Simulation summary

Formula & Space group & Case & measured & Method & Remark & Result \\
\hline
InGeTe3 & P-31m & - & - & HSE06+D3 & - & E_form -0.24 eV per atom \\
alpha-samarium sesquisulfide & Pnma, orthorhombic & - & band gap = 1.71 eV (orthorhombic) & HSE06 & 4f levels left out & calculated band gap 1.31 eV \\
InAl2N3 & Cm & - & - & HSE06 & - & calculated smallest direct gap 2.91 eV \\
BiCdSb & P1, triclinic & neutral Cd vacancy (V_Cd), Cd-rich & - & r²SCAN+rVV10 & - & formation energy E_f 0.36 eV \\
Y5GeTe4 & I4/m, tetragonal & - & - & r²SCAN+rVV10 & - & net spin moment 0.00 Bohr magnetons per atom \\
InCdAgPo3 & Cm, monoclinic & - & - & r2SCAN & - & mass per unit volume 7.05 g/cm³; E_hull (compound itself excluded from the hull) 24 meV per atom; cohesive energy of the solid 2.39 eV per atom; N(EF) 0.01 per eV per atom \\
SmCo2Si2 & I4/mmm & (105) surface, no spin & - & r2SCAN & - & WF 3.50 eV \\
YbAG garnet & - & - & - & r²SCAN (on a learned potential's structures, which DFT didn't relax again where its forces were small, with any size correction from that potential's own relaxations) & - & interstitial Cu migration barrier along the lowest-energy path 0.358 eV \\
Co5Fe3 & Cmmm, orthorhombic & - & - & r2SCAN & - & lowest energy change on exchanging the positions of two dissimilar atoms -0.03 eV \\
CaO (calcia) & - & spin-paired calculation & CaO (Fm-3m): density = 3.4 g/cm³ (298 K), cohesive energy = 1062 kJ/mol (standard enthalpy of atomisation) & r2SCAN & - & mass per unit volume 3.38 g/cm³; cohesive energy of the solid 5.68 eV per atom \\
BeCdSe2 & P-4m2, tetragonal & - & - & r²SCAN+rVV10 & - & calculated smallest direct gap 2.02 eV \\
(0001)-oriented VAlO3 surface & R3c, rhombohedral & - & - & r2SCAN & may be polar & γ_surf 1.63 J m⁻² \\